Simulation summary

## HfO2/SiO2/Si(001), O atom (bonded to 1 Si at 1.60 Å and 2 Hf at 2.17 to 2.39 Å; 3.5 Å from the defect's centre; 0.6 Å into the amorphous HfO2 from the SiO2/HfO2 interface nearest the channel's upper face) at an O vacancy (charge +2; 3.5 Å into the amorphous HfO2 from the SiO2/HfO2 interface nearest the channel's upper face) in a stack
DFT-HSE06 results
remark: one small model of the interface; atoms move off their sites; the defect has rebonded away from its first site
IAO-derived net atomic charge q(O) in the ground state: -0.87 e

## amorphous Ga-Zn oxide (Ga:Zn = 1:5), O atom (bonded to 4 Zn; 3.48 Å from the defect) at interstitial H (charge +1; as a hydroxyl; nearest metals Zn at 2.5 Å, Zn at 2.5 Å, Zn at 2.6 Å, Zn at 2.8 Å and Zn at 2.9 Å)
DFT-r2SCAN results
remark: such values missed their lab check; a learned potential made the glass; includes a lasting rearrangement of the glass
electric quadrupole coupling constant C_Q of the O-17 nucleus: 2.19 MHz
asymmetry parameter of the nuclear quadrupole interaction: 0.42

## single Pd adatom at a type-A step edge (square microfacet) of Rh(111)
transition-state theory on r2SCAN+rVV10 with PBEsol's prefactor results
remark: this method missed its lab check on barriers; the slab's magnetism may be an artefact
terrace hopping rate per path at 25 °C: 7.1e+09 s⁻¹
terrace hopping rate per path at 100 °C: 2.1e+10 s⁻¹
terrace hopping rate per path at 250 °C: 7.4e+10 s⁻¹

## hexagonal La2O3 [P-3m1], N on O's site next to N on O's site, charge +2, spin 1, on the O site with 6 La at a mean 2.73 Å and the O site with 4 La at a mean 2.39 Å, about Cs symmetry, nucleus: N with 1 N at 1.26 Å and 3 La at 2.46 to 2.61 Å, part of the defect, 1.26 Å from the atom with the most spin
PBEsol on HSE06 geometries results
remark: the sign means little, as η is near 1
quadrupolar coupling constant CQ for nitrogen-14: -0.49 MHz

## amorphous phase of In-Ga-Zn-O with 2:3:1 cation stoichiometry, O atom (bonded to 1 In and 2 Ga at 1.82 to 2.17 Å), quenched, defect-free, sample ID 8
DFT-r2SCAN results
remark: such values missed their lab check; a learned potential made the glass
electric quadrupole coupling constant C_Q of the O-17 nucleus: 4.73 MHz
asymmetry parameter of the nuclear quadrupole interaction: 0.57

## α-cristobalite SiO2(101) surface with a single-silanol density of 4.9 nm⁻², reaction O-SbCl2* + H2O + H2O → O-SbCl(OH)* + HCl + H2O (co-reactant's ligand exchange; following O-H* + SbCl3 → O-SbCl2* + HCl; the grafted Sb is bonded to one O of the surface), A = 1.63 nm² per surface cell
rev-vdW-DF2//r2SCAN+rVV10 results
remark: not checked against measurements
E_coads of both molecules before reaction, negative = bound: -1.21 eV
reaction energy ΔE, separated reactants → separated products: 0.55 eV
E(separated products, best site found) − E(separated reactants): 0.32 eV
energy change from separated reactants to products still adsorbed on the surface: -0.70 eV
total desorption energy for the two gaseous byproducts: 1.25 eV

## BN [No. 186], wurtzite-type, sheared along [2-1-10] on (0001) with the remaining stresses relaxed to zero
DFT-PBEsol results
τ_true(γ = 1.4%): 4.66 GPa
τ_true(γ = 3.5%): 11.6 GPa
τ_true(γ = 7%): 23.0 GPa
τ_true(γ = 10.5%): 33.8 GPa
τ_true(γ = 14%): 43.9 GPa
τ_true(γ = 17.5%): 52.9 GPa

## wurtzite AlN(0001) film sandwiched between Ti-terminated TiN(111) electrodes under short-circuit conditions, 8 cation planes thick, rock-salt TiN strained to fit the film, abrupt single-domain model, with 1/3 N removed for each outermost cation at its top interface, polarized away from the top interface
PBEsol on r2SCAN+rVV10 geometries results
remark: not checked against measurements; sensitive to spin in the reference capacitor
change in conduction band offset at the top electrode relative to the stoichiometric interface: -0.96 eV

## dimer-reconstructed Ge(100)-(2×1) surface with each dimer atom capped by one F, etch step (*Ge)2(*GeF)GeF + F(g) → (*Ge)(*GeF)GeF2 + *Ge• (F• breaking the Ge-Ge back bond), surface area of 1.28 nm² per cell
r2SCAN+rVV10 results
remark: not checked against measurements; a structure isn't fully relaxed; its electronic state is in doubt
reaction energy from the separated reactants to the product: -3.10 eV

## GaP, cadmium–vacancy complex (Cd_Ga–V_P), ground-state configuration in each charge state
DFT-HSE06 results
remark: it may have changed its form; not checked against measurements
defect level (0/-1) above Ev with +2% biaxial strain in the (001) plane, in the energetically preferred orientation: 1.412 eV

## beta-N4Si3, silicon-site hafnium, defect charge of -2
HSE06 (partly with r2SCAN force constants) + T-matrix results
remark: not checked against measurements; the defect's scattering is probably a little low; a charged defect's resonance can depend on the cell's size; this method makes the pure crystal's conductivity far too high
lowest resonance frequency in phonon scattering from the phase shifts, including broad resonances: 3.1 THz

## rutile O2Sn, tin-site copper, charge 0, spin 3/2, about C2v symmetry, nucleus: Sn with 6 O at 2.02 to 2.22 Å, 3.92 Å from the atom with the most spin, mean of 2 alike
DD-PBE0 on HSE06 geometries results
remark: the ground state is unsure
atomic spin population (Voronoi partitioning): -0.006 electrons

## NNb2 [No. 162], In in solid solution, chemical potentials bounded by the elemental phases or spontaneous vacancy formation, competing compounds not considered
RPBE on r2SCAN geometries results
remark: the same calculation in r2SCAN missed its lab check
activation energy for Nb-vacancy-mediated diffusion at equilibrium under Nb-rich conditions, referenced to the most stable site: 5.50 eV
activation energy for Nb-vacancy-mediated diffusion at equilibrium under N-rich conditions, referenced to the most stable site: 4.28 eV

## HfZrO4 [Pc], Sc on Hf's site next to interstitial H, net spin 0 μB at charge 0 and 1 μB at charge -1
HISS results
remark: one charge is never the lowest (negative U); the host also self-traps holes; such values missed their lab check
spectral width of the emission at T = 0 K (h⁺ capture, initial q = -1): 0.63 eV

## the aqueous cleavage of the Ge-O bond of Ge(OGeH3)(OH)2-OGeH3 (a cluster model of GeO2) by HF with H3O⁺, 3 further explicit waters, etchant at 1 mol/L, its parts already together, associative path
LC-ωPBE-D3(BJ)/SMD//B3LYP-D4 results
remark: this method missed its lab check; the change with temperature is unreliable
log10 of the Eyring rate constant per bond (s⁻¹) at 80 °C and 1 M preassociated etchant: 5.9

## AsGa, silicon–vacancy complex (Si_As–V_As), charge -1, spin 1/2, about C1 symmetry, nucleus: Ga with 3 As at 2.50 to 2.62 Å and 1 Ga at 2.90 Å, 3.58 Å from the atom with the most spin
PBEsol on HSE06 geometries results
remark: this charge is never the stable one; rough, as it's sensitive to the k-mesh; the isotropic part lacks core polarization
isotropic hyperfine parameter a(⁶⁹Ga): 208 MHz
dipolar hyperfine coupling T(⁶⁹Ga) (A∥ = A_iso + 2T): 5.76 MHz

## m-HfO2, titanium–lithium complex (Ti_Hf–Li_i), total spin moment of 1 μB in the +2 charge state and 0 μB in the +1 charge state
DFT-HSE06 results
remark: the same atoms are lower as another defect
generalised configuration coordinate offset ΔQ between the +2 and +1 charge states: 3.00 amu^½ Å
max. atomic displacement, +2/+1: 0.19 Å

## hydroxyl-terminated α-Al2O3(0001), 15.3 bridging OH per nm², reaction O-H* + Mn(iPr-amd)2 → O-Mn(iPr-amd)* + HiPr-amd (first ligand exchange; iPr-amd = N,N'-diisopropylacetamidinato), A = 1.37 nm² per surface cell
transition-state theory on ωB97M-V//r2SCAN+rVV10 results
remark: r2SCAN+rVV10 missed its lab check on barriers; crowded by its periodic images; the products lie above the transition state
log10 of the rate constant in s⁻¹ from the adsorbed state at 100 °C: 9.4
log10 of the rate constant in s⁻¹ from the adsorbed state at 200 °C: 10.2
log10 of the rate constant in s⁻¹ from the adsorbed state at 300 °C: 10.6
log10 of the rate constant in s⁻¹ from the adsorbed state at 400 °C: 11.0

## Al3Nb [No. 139], aluminum-site antimony, most stable of the symmetry-inequivalent sites
optB86b-vdW on r2SCAN geometries results
remark: not checked against measurements
dissolution energy of Sb with elemental bulk Sb and Al as reference states: 1.19 eV

## reaction cyclo[CH2CH2CH2CHCHCH]* → chd* + H* on Mo/Si-terminated tetragonal MoSi2(110), chd: 1,3-cyclohexadiene
r2SCAN+rVV10//rev-vdW-DF2 results
remark: the same calculation in rev-vdW-DF2 missed its lab check
activation barrier relative to the adsorbed reactant: 0.42 eV

## SiH3SiHSiH3 adsorbed on Si-terminated CoSi2(111) precovered with 9.0 Cl per nm², 1.12 nm² cell
rev-vdW-DF2 results
remark: this method missed its lab check on clean surfaces; the layer rearranges into a higher form than its reference, and a lower one may exist; a bond is so stretched that an adsorbate may be little more than its pieces; an adsorbed state may be short-lived; may include a further rebuilding of the surface; the clean surface was searched harder than the layer
change in E_ads with respect to the pristine surface (positive = less strongly bound): 2.49 eV

## the reaction Ta(N(CH3)2)5(g) + 31/9 [Al(CH3)2Cl]2(g) + 2 H2(g) → Al3Ta(s) + 4/9 Al(CH3)3(g) + 31/9 Al(CH3)Cl2(g) + 5 CH3NCH2(g) + 9 CH4(g)
ωB97M(2) with measured sublimation enthalpies and rev-vdW-DF2's formation energy of the solid results
remark: the same calculation in ωB97M-V missed its lab check
reaction enthalpy at 298 K: 5.41 eV

## unsupported (0001) nanosheet of 6 cation layers taken from the wurtzite polymorph of ZnO (P6_3mc), 2×2 surface unit cell (36 Å²) with 3 each of NH2⁻ and H⁺ adsorbed on the positive and negative sides, respectively
r2SCAN+rVV10 results
remark: not checked against measurements; the relaxation didn't fully converge; unsure, as the film's gap is nearly or fully closed in r2SCAN+rVV10; includes the effect of the field from its faces' net charge
slab energy in excess of the bulk crystal and free NH3 at 0 K, divided by the total area of both surfaces: 1.142 J/m²
relative energy (bulk P63mc wurtzite plus free NH3 at 0 K set to zero): 214.8 meV per cation

## Co(acac)3 adsorbed on Co/Si-terminated CoSi(100) precovered with 20.5 Co per nm², 1.56 nm² cell, acac: acetylacetonate
rev-vdW-DF2 results
net adsorbate charge (Bader partitioning of the electron density): -1.35 e
Δφ on adsorption: -1.37 eV
largest harmonic frequency of the adsorbed species: 3118 cm^-1